Simulation summary

compound & system & method & remark & log10 of net reaction events per site per second at 150 °C, disregarding competing reactions & log10 of net reaction events per site per second at 250 °C, disregarding competing reactions & log10 of net reaction events per site per second at 350 °C, disregarding competing reactions \\
\hline
amorphous SiO2 with 4.1×10¹⁴ OH/cm² & reaction [C4H10O3P]* + Mo(cht)(CO)3 → [C4H10O3P]Mo(cht)(CO)2* + CO (Mo(cht)(CO)3 = tricarbonyl(cycloheptatriene)molybdenum) at a full inhibitor layer of butylphosphonic acid (bound by BuPO3H2 + OH* → PC4H10O3* + H2O; 3.4 per nm²), less one molecule per cell,, supercell area 1.45 nm², p_gas = 10 Pa & transition-state theory on optB88-vdW//r2SCAN+rVV10 & not checked against measurements; an unconfirmed saddle; one patch of a glass that a learned potential made; the separated products may be too high; the slab has a lower form; with estimated vibrations & -5.1 & -4.3 & -3.7 \\